Computed values

oP10-iron tetraboride (010) surface, 10.6 Å thick film
functional: PBE
remark: doubtful
near-Fermi-level density of states (DOS, window half-width ≈ 0.2 eV): 0.265 states/eV per atom

TaWMo (100) surface (space group I4mm, No. 107), 6.4 Å thick film
functional: PBEsol
near-Fermi-level density of states (DOS, window half-width ≈ 0.2 eV): 0.814 states/eV per atom

GdPd$_3$ (space group Pm$\bar{3}$m, No. 221)
functional: PBEsol
remark: doubtful
near-Fermi-level density of states (DOS, window half-width ≈ 0.2 eV): 0.444 states/eV per atom
electron spin polarization in an energy window around E$_F$: -2.78 %

NiCuAl$_2$ (110) surface (space group P4/mmm, No. 123), 8.3 Å thick film
functional: LDA
near-Fermi-level density of states (DOS, window half-width ≈ 0.2 eV): 0.358 states/eV per atom